Computed values

dissociation of adsorbed SiH$_3$Cl into SiH$_3$* and Cl* on Si-terminated Mo$_3$Si(110) bearing 3.0 CO per nm², 1.35 nm² cell / harmonic transition-state theory on RPBE//rev-vdW-DF2 / base-10 logarithm of the forward reaction rate constant in s⁻¹ at 200 °C 9.3 / base-10 logarithm of the forward reaction rate constant in s⁻¹ at 300 °C 9.9 / base-10 logarithm of the forward reaction rate constant in s⁻¹ at 400 °C 10.3 / log10 k$_b$ (s⁻¹ per site, unit coverages) at 300 °C 10.4 / log10 of the reactive sticking coefficient at 300 °C, neglecting site blocking by the layer -0.6
Rh(CH$_2$CHCH$_2$)(CO)$_2$(a) → Rh(CH$_2$CHCH$_2$)(CO)(a) + CO(a) on oxygen-precovered rhodium (211) at 7.5 O nm⁻², 1.07 nm² cell / harmonic transition-state theory on optB88-vdW//rev-vdW-DF2 (remark: the same calculation in rev-vdW-DF2 missed its lab check on clean surfaces' barriers; the layer rearranges into a higher form than its reference, and a lower one may exist; may be too fast, as any rise to the separated fragments isn't counted) / base-10 logarithm of the forward reaction rate constant in s⁻¹ at 200 °C 10.5 / base-10 logarithm of the forward reaction rate constant in s⁻¹ at 300 °C 11.0 / base-10 logarithm of the forward reaction rate constant in s⁻¹ at 400 °C 11.4 / log10 of the reactive sticking coefficient at 300 °C, neglecting site blocking by the layer 0.0
dissociation of adsorbed CH$_3$C(C)C(C)CH$_2$ into adsorbed CH$_2$C(C)C(C)CH$_2$ and H on the Al/Ru-terminated RuAl(110) surface / harmonic transition-state theory on optB88-vdW//rev-vdW-DF2 (remark: the same calculation in rev-vdW-DF2 missed its lab check on barriers) / base-10 logarithm of the forward reaction rate constant in s⁻¹ at 200 °C 5.7 / base-10 logarithm of the forward reaction rate constant in s⁻¹ at 300 °C 6.9 / base-10 logarithm of the forward reaction rate constant in s⁻¹ at 400 °C 7.7 / log10 k$_b$ (s⁻¹ per site, unit coverages) at 300 °C 5.6
dissociation of adsorbed H$_2$O$_2$ into 2 OH* on Ir(111) precovered with 1.9 EtCp nm⁻², 1.61 nm² cell / harmonic transition-state theory on r2SCAN+rVV10//rev-vdW-DF2 (remark: the same calculation in rev-vdW-DF2 missed its lab check on clean surfaces' barriers) / base-10 logarithm of the forward reaction rate constant in s⁻¹ at 200 °C 12.3 / base-10 logarithm of the forward reaction rate constant in s⁻¹ at 300 °C 12.4 / base-10 logarithm of the forward reaction rate constant in s⁻¹ at 400 °C 12.5 / log10 k$_b$ (s⁻¹ per site, unit coverages) at 300 °C -11.1
reaction MoH2Cp2* → MoH2(cyclo[CCHCHCHCH])(Cp)* + H* on Mo/Si-terminated tetragonal MoSi2(110) / harmonic transition-state theory on r2SCAN+rVV10//rev-vdW-DF2 (remark: the same calculation in rev-vdW-DF2 missed its lab check on barriers) / base-10 logarithm of the forward reaction rate constant in s⁻¹ at 200 °C 8.7 / base-10 logarithm of the forward reaction rate constant in s⁻¹ at 300 °C 9.4 / base-10 logarithm of the forward reaction rate constant in s⁻¹ at 400 °C 9.9 / log10 γ at 300 °C, γ = reaction probability per gas-surface collision 0.0
dissociation of adsorbed AlH(CH$_3$) into Al(CH$_3$)* and H* on Al-terminated NiAl(100) / harmonic transition-state theory on rev-vdW-DF2 (remark: this method missed its lab check on barriers) / base-10 logarithm of the forward reaction rate constant in s⁻¹ at 200 °C 9.7 / base-10 logarithm of the forward reaction rate constant in s⁻¹ at 300 °C 10.3 / base-10 logarithm of the forward reaction rate constant in s⁻¹ at 400 °C 10.8 / log10 k$_b$ (s⁻¹ per site, unit coverages) at 300 °C 7.6
surface reaction Rh(PF$_3$)$_2$* → Rh(PF$_3$)* + PF$_3$* on the (011) face of MnP-type RhSi (lattice axes ordered b < a < c) with Si termination and 12.6 preadsorbed Si per nm², 1.58 nm² cell / harmonic transition-state theory on rev-vdW-DF2 (remark: this method missed its lab check on clean surfaces' barriers; the barrier may be too high, as the path starts above the reactants' lowest state; the search may have missed a lower arrangement of the layer) / base-10 logarithm of the forward reaction rate constant in s⁻¹ at 200 °C 6.6 / base-10 logarithm of the forward reaction rate constant in s⁻¹ at 300 °C 7.7 / base-10 logarithm of the forward reaction rate constant in s⁻¹ at 400 °C 8.5 / log10 k$_b$ (s⁻¹ per site, unit coverages) at 300 °C 6.6
reaction Ti(N(CH3)2)Cl2* → TiCl2* + N(CH3)2* on Si-terminated C49-TiSi2(021) (axes a < c < b) / harmonic transition-state theory on RPBE//rev-vdW-DF2 / base-10 logarithm of the forward reaction rate constant in s⁻¹ at 200 °C 9.1 / base-10 logarithm of the forward reaction rate constant in s⁻¹ at 300 °C 9.7 / base-10 logarithm of the forward reaction rate constant in s⁻¹ at 400 °C 10.1 / log10 k$_b$ (s⁻¹ per site, unit coverages) at 300 °C 9.5
the reaction Rh(CH2CHCH2)(CO)2* → Rh(CO)2* + CH2CHCH2* on Al/Rh-terminated RhAl(110) precovered with 5.9 CH3 per nm², 1.01 nm² cell / harmonic transition-state theory on r2SCAN+rVV10//rev-vdW-DF2 (remark: the same calculation in rev-vdW-DF2 missed its lab check on clean surfaces' barriers; the barrier may be too high, as the path starts above the reactants' lowest state; the layer rearranges into a higher form than its reference, and a lower one may exist; the saddle is mainly another motion than the bond's breaking; may be too fast, as any rise to the separated fragments isn't counted) / base-10 logarithm of the forward reaction rate constant in s⁻¹ at 200 °C -7.3 / base-10 logarithm of the forward reaction rate constant in s⁻¹ at 300 °C -3.7 / base-10 logarithm of the forward reaction rate constant in s⁻¹ at 400 °C -1.2 / log10 of the reactive sticking coefficient at 300 °C, neglecting site blocking by the layer -0.8
dissociation of adsorbed HCOOH into adsorbed COOH and H on N(CH$_3$)$_2$-precovered Mo(110) (4.5 N(CH$_3$)$_2$ per nm²), 1.12 nm² cell / harmonic transition-state theory on optB88-vdW//rev-vdW-DF2 (remark: the same calculation in rev-vdW-DF2 missed its lab check on clean surfaces' barriers; the layer rearranges into a higher form than its reference, and a lower one may exist) / base-10 logarithm of the forward reaction rate constant in s⁻¹ at 200 °C 10.2 / base-10 logarithm of the forward reaction rate constant in s⁻¹ at 300 °C 10.7 / base-10 logarithm of the forward reaction rate constant in s⁻¹ at 400 °C 11.0 / log10 k$_b$ (s⁻¹ per site, unit coverages) at 300 °C 4.8
reaction Ni(iPr-amd)2* → Ni(iPr-amd)* + iPr-amd* on Al-terminated Ni2Al3(10-11), iPr-amd: N,N'-diisopropylacetamidinate / harmonic transition-state theory on r2SCAN+rVV10//rev-vdW-DF2 (remark: the same calculation in rev-vdW-DF2 missed its lab check on barriers) / base-10 logarithm of the forward reaction rate constant in s⁻¹ at 200 °C 6.5 / base-10 logarithm of the forward reaction rate constant in s⁻¹ at 300 °C 7.7 / base-10 logarithm of the forward reaction rate constant in s⁻¹ at 400 °C 8.6 / log10 k$_b$ (s⁻¹ per site, unit coverages) at 300 °C -5.8 / log10 γ at 300 °C, γ = reaction probability per gas-surface collision 0.0
reaction N2H4* → 2 NH2* on Ru(10-15) precovered with 1.2 dmbd per nm², 1.69 nm² cell, dmbd: 2,3-dimethylbutadiene / harmonic transition-state theory on RPBE//rev-vdW-DF2 / base-10 logarithm of the forward reaction rate constant in s⁻¹ at 200 °C 9.7 / base-10 logarithm of the forward reaction rate constant in s⁻¹ at 300 °C 10.4 / base-10 logarithm of the forward reaction rate constant in s⁻¹ at 400 °C 10.9 / log10 k$_b$ (s⁻¹ per site, unit coverages) at 300 °C -13.7
dissociation of adsorbed CO into C* and O* on Si-terminated NbSi$_2$(10$\bar{1}$2) precovered with 13.7 Si atoms nm⁻², 1.53 nm² cell / harmonic transition-state theory on RPBE//rev-vdW-DF2 (remark: the surface itself rearranges; the layer has a lower arrangement that the search missed) / base-10 logarithm of the forward reaction rate constant in s⁻¹ at 200 °C 4.8 / base-10 logarithm of the forward reaction rate constant in s⁻¹ at 300 °C 6.3 / base-10 logarithm of the forward reaction rate constant in s⁻¹ at 400 °C 7.3
reaction NiCp2* + O* → Ni(Cp)* + cyclo[CH(O)CHCHCHCH]* on Ni(111) / harmonic transition-state theory on optB88-vdW//rev-vdW-DF2 (remark: the same calculation in rev-vdW-DF2 missed its lab check on barriers; the program warned about an electronic state; the path may rise further; a lower path, on which other bonds change too, may exist; only an estimate, as no saddle converged) / 200 °C forward rate constant per site at unit coverages, log10(k/s⁻¹) 9.3 / 300 °C forward rate constant per site at unit coverages, log10(k/s⁻¹) 9.8 / 400 °C forward rate constant per site at unit coverages, log10(k/s⁻¹) 10.2 / log10 k$_b$ (s⁻¹ per site, unit coverages) at 300 °C 4.4
reaction Al(C$_2$H$_5$)$_3$* → Al(C$_2$H$_5$)$_2$* + C$_2$H$_5$* on Al-terminated D0₂₃-ZrAl$_3$(110) / harmonic transition-state theory on r2SCAN+rVV10//rev-vdW-DF2 (remark: the same calculation in rev-vdW-DF2 missed its lab check on barriers; it probably has a faster way to split; the saddle is mainly another motion than the bond's breaking; a reactant or product has no intact minimum; further bonds break past the saddle) / base-10 logarithm of the forward reaction rate constant in s⁻¹ at 200 °C 12.6 / base-10 logarithm of the forward reaction rate constant in s⁻¹ at 300 °C 12.6 / base-10 logarithm of the forward reaction rate constant in s⁻¹ at 400 °C 12.6 / log10 γ at 300 °C, γ = reaction probability per gas-surface collision 0.0
reaction Cu(hfac)(cod)* → Cu(cyclo[CCH2CH2CHCHCH2CH2CH])(hfac)* + H* on Al-terminated θ-CuAl2(001) precovered with 15.9 Al per nm², 1.83 nm² cell, cod: 1,5-cyclooctadiene, hfac: hexafluoroacetylacetonate / harmonic transition-state theory on rev-vdW-DF2 (remark: this method missed its lab check on clean surfaces' barriers; the surface itself rearranges; may be too fast, as any rise to the separated fragments isn't counted) / base-10 logarithm of the forward reaction rate constant in s⁻¹ at 200 °C -2.6 / base-10 logarithm of the forward reaction rate constant in s⁻¹ at 300 °C 0.0 / base-10 logarithm of the forward reaction rate constant in s⁻¹ at 400 °C 1.9 / log10 γ at 300 °C, γ = reaction probability per gas-surface collision 0.0
reaction Pt(CH3)3(Cp)* → Pt(CH3)3* + (Cp)* on Si-terminated PtSi(011) (axes b < a < c) precovered with 5.7 Cl per nm², 1.58 nm² cell / harmonic transition-state theory on rev-vdW-DF2 (remark: this method missed its lab check on clean surfaces' barriers; the surface itself rearranges; the layer rearranges into a higher form than its reference, and a lower one may exist; DFT didn't follow the whole path; may be too fast, as any rise to the separated fragments isn't counted) / base-10 logarithm of the forward reaction rate constant in s⁻¹ at 200 °C 0.4 / base-10 logarithm of the forward reaction rate constant in s⁻¹ at 300 °C 2.4 / base-10 logarithm of the forward reaction rate constant in s⁻¹ at 400 °C 3.9 / log10 of the reactive sticking coefficient at 300 °C, neglecting site blocking by the layer -12.0
dissociation of adsorbed SiF$_2$CH$_3$ into adsorbed SiFCH$_3$ and F on the Co/Si-terminated CoSi$_2$(110) surface / harmonic transition-state theory on RPBE//rev-vdW-DF2 / base-10 logarithm of the forward reaction rate constant in s⁻¹ at 200 °C 7.9 / base-10 logarithm of the forward reaction rate constant in s⁻¹ at 300 °C 8.8 / base-10 logarithm of the forward reaction rate constant in s⁻¹ at 400 °C 9.4 / log10 k$_b$ (s⁻¹ per site, unit coverages) at 300 °C 11.0
reaction Ni(iPr-amd)2* → Ni(iPr-amd)* + iPr-amd* on Ni/Si-terminated NiSi(111) precovered with 2.6 H per nm², 1.54 nm² cell, iPr-amd: N,N'-diisopropylacetamidinate / harmonic transition-state theory on r2SCAN+rVV10//rev-vdW-DF2 (remark: the same calculation in rev-vdW-DF2 missed its lab check on clean surfaces' barriers; the layer rearranges into a higher form than its reference, and a lower one may exist; may be too fast, as any rise to the separated fragments isn't counted) / base-10 logarithm of the forward reaction rate constant in s⁻¹ at 200 °C 11.4 / base-10 logarithm of the forward reaction rate constant in s⁻¹ at 300 °C 11.6 / base-10 logarithm of the forward reaction rate constant in s⁻¹ at 400 °C 11.8 / log10 of the reactive sticking coefficient at 300 °C, neglecting site blocking by the layer 0.0
surface reaction NH_ads + O_ads → OH_ads + N_ads on Pt(111) / harmonic transition-state theory on optB88-vdW//rev-vdW-DF2 (remark: the same calculation in rev-vdW-DF2 missed its lab check on barriers) / 200 °C forward rate constant per site at unit coverages, log10(k/s⁻¹) -2.3 / 300 °C forward rate constant per site at unit coverages, log10(k/s⁻¹) 0.4 / 400 °C forward rate constant per site at unit coverages, log10(k/s⁻¹) 2.3 / log10 k$_b$ (s⁻¹ per site, unit coverages) at 300 °C 3.1
SiH$_2$I$_2$* → SiH$_2$I* + I* on tetragonal WSi$_2$(112), Si-terminated, 4.0 N(CH$_3$)$_2$ nm⁻² precoverage, 1.24 nm² cell / harmonic transition-state theory on optB88-vdW//rev-vdW-DF2 (remark: the same calculation in rev-vdW-DF2 missed its lab check on clean surfaces' barriers; the barrier may be too high, as the path starts above the reactants' lowest state; the saddle has no imaginary mode on a rigid slab; the layer rearranges into a higher form than its reference, and a lower one may exist) / base-10 logarithm of the forward reaction rate constant in s⁻¹ at 200 °C 3.3 / base-10 logarithm of the forward reaction rate constant in s⁻¹ at 300 °C 4.8 / base-10 logarithm of the forward reaction rate constant in s⁻¹ at 400 °C 5.8 / log10 k$_b$ (s⁻¹ per site, unit coverages) at 300 °C -2.7 / log10 of the reactive sticking coefficient at 300 °C, neglecting site blocking by the layer -7.8
the reaction CCHCHCC* → CHCHC* + C2* on Sc/Si-terminated ScSi(010) (axes c < a < b) / harmonic transition-state theory on RPBE//rev-vdW-DF2 / base-10 logarithm of the forward reaction rate constant in s⁻¹ at 200 °C 2.7 / base-10 logarithm of the forward reaction rate constant in s⁻¹ at 300 °C 4.5 / base-10 logarithm of the forward reaction rate constant in s⁻¹ at 400 °C 5.8 / log10 k$_b$ (s⁻¹ per site, unit coverages) at 300 °C 1.6
reaction Hf(N(CH3)2)4* → Hf(CH3NCH2)(N(CH3)2)3* + H* on Si-terminated HfSi(210) (axes b < c < a) / harmonic transition-state theory on optB88-vdW//rev-vdW-DF2 (remark: the same calculation in rev-vdW-DF2 missed its lab check on barriers) / base-10 logarithm of the forward reaction rate constant in s⁻¹ at 200 °C 4.9 / base-10 logarithm of the forward reaction rate constant in s⁻¹ at 300 °C 6.3 / base-10 logarithm of the forward reaction rate constant in s⁻¹ at 400 °C 7.3 / log10 k$_b$ (s⁻¹ per site, unit coverages) at 300 °C 4.1 / log10 γ at 300 °C, γ = reaction probability per gas-surface collision 0.0
reaction Cu(P(CH3)3)(acac)* + H* → Cu(P(CH3)3)* + Hacac* on Al/Cu-terminated η2-CuAl(001) (axes b < c < a), Hacac: acetylacetone (enol), acac: acetylacetonate / harmonic transition-state theory on rev-vdW-DF2 (remark: this method missed its lab check on barriers; the path's real top is probably higher; only an estimate, as no saddle converged) / 200 °C forward rate constant per site at unit coverages, log10(k/s⁻¹) -2.7 / 300 °C forward rate constant per site at unit coverages, log10(k/s⁻¹) 0.1 / 400 °C forward rate constant per site at unit coverages, log10(k/s⁻¹) 2.0 / log10 k$_b$ (s⁻¹ per site, unit coverages) at 300 °C -0.7